r²SCAN with HSE06 band edges gives Er2Ge2O7 (P41212) a p-type pinning level above the valence band edge of 1.36 eV and an n-type doping limit below the CBM of 0.85 eV.

r2SCAN meta-GGA gives S on O's site next to Si on Hf's site in monoclinic HfO2 (P21/c) (remark: the host may rearrange around S_O–Si_Hf(+8); S_O–Si_Hf(+8) may not be converged; a level of S_O–Si_Hf may be missing) a metastable (8+/7+) thermodynamic transition level above the valence band edge of 0.84 eV.